DFT results

Within CHGNet 0.3.0 (machine-learned potential), RbNaCdF6 (space group P312) ([11-20], [0001] shear strain component = +3%) is found to have a strain energy Es of 0.398 meV atom⁻¹ and a tangential stress of 0.226 GPa.
Al3B2As5 (space group R3m) (-2.4% equibiaxial strain in (10-10)) was studied in GGA-PBEsol, where its strain energy Es equals 13.87 meV atom⁻¹ and its average of the two in-plane principal stresses (tension taken as positive) equals -4.992 GPa.
Within PBEsol+D4, gallium mononitride ([1-100], [11-20] shear strain component = +2.25%) is found to have a strain energy Es of 1.921 meV atom⁻¹ and a tangential stress of 2.451 GPa.
Within LDA, Cs2P2SO5 (space group Imm2) (+1% equibiaxial strain in (001)) is found to have a strain energy Es of 0.584 meV atom⁻¹ and an average of the two in-plane principal stresses (tension taken as positive) of 0.426 GPa.
rhombohedral moly disulfide ([1-100], [0001] shear strain component = +3.6%) was studied in LDA, where its strain energy Es equals 1.745 meV atom⁻¹ and its tangential stress equals 0.965 GPa.
Within HISS, MnCo4Ga3 (space group R-3m) (-3.6% equibiaxial strain in (0001), other strain components zero) (remark: doubtful) is found to have a strain energy Es of 30.36 meV atom⁻¹ and an average of the two in-plane principal stresses (tension taken as positive) of -11.19 GPa.
W3MoS2Se6 (space group P3m1) (+1.5% equibiaxial strain in (0001)) was studied in r2SCAN+D3(BJ), where its strain energy Es equals 6.887 meV atom⁻¹ and its average of the two in-plane principal stresses (tension taken as positive) equals 3.624 GPa.
Within TM, B2AsSb (space group R3m) (+1.6% equibiaxial strain in (0001)) is found to have a strain energy Es of 7.282 meV atom⁻¹ and an average of the two in-plane principal stresses (tension taken as positive) of 4.573 GPa.
Within MACE-MPA-0 (machine-learned potential), LaLuCu2O2Se2 (space group P4mm) (-1% equibiaxial strain in (100)) is found to have a strain energy Es of 1.356 meV atom⁻¹ and an average of the two in-plane principal stresses (tension taken as positive) of -1.233 GPa.
Within GGA-PBEsol, chalcopyrite AgAlSe2 (space group I-42d) (+1% uniaxial strain along [001]) is found to have a strain energy Es of 0.227 meV atom⁻¹ and a σ (uniaxial, tension positive) of 0.307 GPa.
Within PET-OMat-S (machine-learned potential), magnesium monoxide (+0.75% uniaxial strain parallel to [111]) is found to have a strain energy Es of 0.557 meV atom⁻¹ and a σ (uniaxial, tension positive) of 2.438 GPa.
Within r²SCAN, burnt lime ([110], [001] shear strain component = +5.4%) is found to have a strain energy Es of 9.951 meV atom⁻¹ and a tangential stress of 4.287 GPa.